DFT results

## Cd2In8SnSe3S13 [R3m, no. 160]
HSE06 results
theoretical least direct gap: 1.08 eV

## PaO(BO3) [C2/m, no. 12]
r2SCAN+rVV10 results
theoretical least direct gap: 2.88 eV

## Rb3LaIrO6 [R-3c]
HSE06 results
theoretical least direct gap: 2.08 eV

## ordered Sn0.5Si0.5F3 [R-3m, no. 166]
r2SCAN+rVV10 results
theoretical least direct gap: 5.76 eV

## AuGaO2 [I-4m2]
HSE06 results
theoretical least direct gap: 3.57 eV
theoretical band gap with spin-orbit coupling: 1.05 eV

## Bi12RuO20 [R3, no. 146]
HSE06 results
theoretical least direct gap: 2.36 eV
theoretical band gap with spin-orbit coupling: 2.07 eV

## Na6Ca4(O2)(SO4)6 [P1, no. 1]
r2SCAN results
theoretical least direct gap: 3.91 eV

## BaIr2P2 [P3_221, no. 154]
HSE06 results
theoretical least direct gap: 0.49 eV
theoretical band gap with spin-orbit coupling: 0.34 eV

## Y3AsTe3 [I4132]
HSE06 results
theoretical least direct gap: 0.53 eV
theoretical band gap with spin-orbit coupling: 0.24 eV

## Na5WSbSe2S6 [I-4, no. 82]
HSE06 results
theoretical least direct gap: 2.52 eV

## GdIn17SiSe8S9 [R3m]
HSE06 results
theoretical least direct gap: 1.10 eV

## Pr2SeS2 [I-42d, no. 122]
HSE06+D3 results
remark: 4f levels left out
theoretical least direct gap: 2.32 eV
theoretical band gap with spin-orbit coupling: 2.13 eV

## BaLa2ZnO5 [I4/mcm, no. 140]
HSE06 results
theoretical least direct gap: 4.94 eV
density: 6.76 g/cm³
energy above competing phases: 11 meV/atom

## HgMo2O7 [Cmc2_1, no. 36]
HSE06 results
theoretical least direct gap: 2.57 eV
theoretical band gap with spin-orbit coupling: 2.23 eV

## Pb2Sn5O14 [P4_2/mnm, no. 136]
HSE06 results
theoretical least direct gap: 1.76 eV
theoretical band gap with spin-orbit coupling: 1.79 eV

## Sr2HfGeO6 [I4/m, no. 87]
HSE06 results
theoretical least direct gap: 6.45 eV

## Hg3GaF6 [R-3m, no. 166]
HSE06 results
theoretical least direct gap: 2.64 eV

## LiBeP [P4/nmm, no. 129]
HSE06 results
theoretical least direct gap: 2.24 eV

## Sr6Ni2AsCl5 [I4/mmm, no. 139]
HSE06 results
theoretical least direct gap: 0.48 eV
theoretical band gap with spin-orbit coupling: 0.48 eV

## ordered Mg0.5Zn0.5Te0.6Se0.4 [P-4m2, no. 115]
HSE06 results
theoretical least direct gap: 2.18 eV
theoretical band gap with spin-orbit coupling: 1.87 eV
density: 4.48 g/cm³
energy above competing phases: 10 meV/atom

## orthorhombic lanthanum rhodate
HSE06 results
theoretical least direct gap: 2.13 eV
measured: band gap = 1.6 eV

## CaBiO2Cl [I4mm, no. 107]
HSE06 results
theoretical least direct gap: 3.64 eV

## Na4Mg2Sn6B9N9Se10S6 [P-6m2, no. 187]
HSE06 results
theoretical least direct gap: 1.39 eV

## SnP2S7 [C2, no. 5]
HSE06+D3 results
theoretical least direct gap: 2.51 eV
theoretical band gap with spin-orbit coupling: 2.52 eV
density: 2.66 g/cm³
energy above competing phases: 45 meV/atom

## BaSi2Se5 [I-42d, no. 122]
HSE06 results
theoretical least direct gap: 3.02 eV
theoretical band gap with spin-orbit coupling: 2.99 eV

## CdZn2I5 [C2/m, no. 12]
r2SCAN+rVV10 results
theoretical least direct gap: 2.67 eV

## Sr2GeN2 [P42/mbc]
HSE06 results
theoretical least direct gap: 0.33 eV
theoretical band gap with spin-orbit coupling: 0.32 eV

## KBa5Po(BO3)3 [Iba2, no. 45]
HSE06 results
theoretical least direct gap: 1.56 eV
theoretical band gap with spin-orbit coupling: 1.44 eV
density: 5.11 g/cm³
energy above competing phases: 43 meV/atom

## V2W3O14 [R-3m, no. 166]
r2SCAN+U+rVV10 results
theoretical least direct gap: 2.72 eV
theoretical band gap with spin-orbit coupling: 2.48 eV

## Sm2LuAu3Sb4 [I-42d]
r2SCAN results
remark: 4f levels left out
theoretical least direct gap: 0.84 eV

## ordered Cd0.5Zn0.5P2 [C222_1, no. 20]
HSE06 results
theoretical least direct gap: 2.21 eV
theoretical band gap with spin-orbit coupling: 1.91 eV

## Sc2Sn3Cl12 [Pm]
HSE06 results
theoretical least direct gap: 3.85 eV
theoretical band gap with spin-orbit coupling: 3.78 eV